First-principles data

formula  space group  functional  magnetic moment per atom [μB per atom]
HgF  I4/mmm  DFT-r2SCAN  0.00